Computed values

amorphous InGaZnO4 of low density (5.53 g/cm³), O atom (bonded to 2 Ga and 1 Zn; 2.37 Å from the defect) at an O vacancy holding two H (charge +2; as one H on metal and a hydroxyl; the missing O was bonded to 1 In and 2 Ga; nearest metals Ga at 1.7 Å, In at 2.2 Å, Ga at 2.5 Å, Zn at 3.0 Å and Ga at 3.5 Å) / LAK on r²SCAN geometries (remark: such values missed their lab check; a learned potential made the glass) / ¹⁷O NMR quadrupolar coupling parameter C_Q: 4.40 MHz